| compound | symmetry | case | theory | remark | highest phonon wavenumber at q = 0 (without LO–TO splitting) [cm^-1] | observed |
|---|---|---|---|---|---|---|
| Hf2Au | I4/mmm | cell parameters taken from Hf2Cu | SevenNet-l3i5 (machine-learned potential) | without LO-TO splitting | 185 | - |
| CaCd2As2 | P-3m1 | -1.5% biaxial strain in the (0001) plane | DFT (PBE) | without LO-TO splitting | 182 | - |
| ordered Mo0.5W0.5O3 | P4mm | under biaxial strain of -2.4% in the (001) plane | DFT (PBE) | without LO-TO splitting | 1049 | - |
| white tin (tin) | - | - | PET-OMat-S (machine-learned potential) | without LO-TO splitting | 113 | highest zone-centre phonon = 126.6 cm⁻¹ (β-Sn, Γ5 mode, zero-pressure value of fit to pressure data, Raman spectroscopy) |